First-principles data

Task: estimate the DFT (PBE) result for Li2GeTeO6 (R3) (-1.5% biaxial strain in the (11-20) plane).
Answer: V/N 9.6 A^3/atom